Computed values

| Crystal | Symmetry | Case | Method | low-frequency dielectric constant |
|---|---|---|---|---|
| SrBi2HfO6 | #146 | under an applied pressure of 4 GPa | DFT (PBEsol) | 31.7 |
| β-TaNO | - | (001) plane strained biaxially by +1% | r2SCAN meta-GGA | 26.3 |